Formula & Case & Functional & Remark & E$_{a}$ (forward) [eV] & Reverse barrier [eV] \\
\hline
regular Si–Si bond near the Si(001)/SiO$_{2}$ interface & 0.2 Å into the amorphous SiO2 from interface 2, total charge 0, reaction: Si-Si + H2 → Si-H + H-Si & r2SCAN & one path at one site in one model; a route with other bond changes is lower; not checked against measurements & 2.37 & 2.10 \\